Computed values

Formula & Symmetry & Functional & Calculated band gap [eV] & measured \\
\hline
HgBr2 & P-3m1 & HSE06 & 2.6 & HgBr2 (Cmc21): band gap 3.6 eV \\